We ran HSE06 hybrid DFT on CoNiZnO$_{4}$ [Imma, No. 74] and found that its max. atomic spin moment m$_{s}$ is 0.891 μB.
We ran DFT (PBEsol) on Ca4HgPb2 [R-3m] and found that its ΔE$_{f}$ is -0.60 eV per atom.
We ran DFT (PBEsol) on AlGa$_{4}$NP$_{4}$ [P1, No. 1] ((001) biaxial strain, ε = -1.6%) and found that its volume per atom is 17.6 Å³/atom.
We ran r2SCAN meta-GGA on B$_{5}$PAs$_{3}$Sb [R3m, No. 160] ((0001) biaxial strain, ε = +1%) and found that its unit-cell parameter a is 3.455 Å, its cell parameter along the c axis is 41.85 Å, its density is 4.969 g/cm^3, its average distance from each atom to its closest neighbor is 2.059 Å, its smallest first-neighbour distance of phosphorus is 1.953 Å and its largest P–ligand distance in the first coordination shell is 2.087 Å.